Crystal & Space group & Method & Remark & Result \\
\hline
mercury zinc lead antimonide HgZnPb2Sb4 & I-4, tetragonal & r2SCAN+rVV10 & with most of the surface rearranged & elongation of the Wulff shape 1.06; degree of flatness of the equilibrium particle shape 1; Wulff area ratio A_{hkl}/A_total for the dominant form 43 %; mean specific surface energy of the Wulff polyhedron 0.44 J m-2; E_f of a 5 nm nanoparticle 0.191 eV per atom; sphericity of the Wulff shape 0.96 \\
Sc3AsTe2 & C2/m, monoclinic & r2SCAN+rVV10 & - & elongation of the Wulff shape 1.01; degree of flatness of the equilibrium particle shape 1; Wulff area ratio A_{hkl}/A_total for the dominant form 67 %; mean specific surface energy of the Wulff polyhedron 0.661 J m-2; E_f of a 5 nm nanoparticle -1.315 eV per atom \\
BaLa2MgO5 & Immm & DFT (r2SCAN) & - & elongation of the Wulff shape 1.23; degree of flatness of the equilibrium particle shape 1.003; Wulff area ratio A_{hkl}/A_total for the dominant form 28 %; mean specific surface energy of the Wulff polyhedron 0.93 J m-2; E_f of a 5 nm nanoparticle -3.193 eV per atom; sphericity of the Wulff shape 0.92 \\
Fe-Co-Ga compound FeCo6Ga3 & P21/m, monoclinic & DFT (r2SCAN) & - & elongation of the Wulff shape 1; degree of flatness of the equilibrium particle shape 1.027; mean specific surface energy of the Wulff polyhedron 1.99 J m-2; E_f of a 5 nm nanoparticle 0.037 eV per atom; sphericity of the Wulff shape 0.93 \\